- NbN/Al0.67Sc0.33N/NbN stack in short circuit ((0001)-oriented wurtzite film, N-terminated (111) electrodes), monodomain ordered-alloy ferroelectric (zigzag minority-cation chains) 8 cation layers thick, B1 NbN constrained to its in-plane lattice, abrupt interfaces: self-consistent HSE06 on r²SCAN+rVV10 geometries (remark: not checked against measurements; the electrode is strained by up to 5.0%; an electrode reconstructed; a hybrid is unreliable in the metal) out-of-plane electric field in the film (negative if it opposes the polarization) -0.3 MV/cm